[DFT-PBE] AsSbSe₂Te, two-dimensional (2D) nanosheet (remark: doubtful): electron affinity = 4.81 eV
[DFT-HSE06] CdCl2, sheet, +3% uniaxial strain in its plane, at right angles to a shortest lattice vector: electron affinity = 3.61 eV